Computed values

| Compound | Space group | Method | Calculated Eg [eV] |
|---|---|---|---|
| ordered Sn0.5Ge0.5Se0.5Te0.5 | Pmn21, orthorhombic | LDA | 0.15 |
| AsNiSe | Immm, orthorhombic | PBEsol | 0.00 |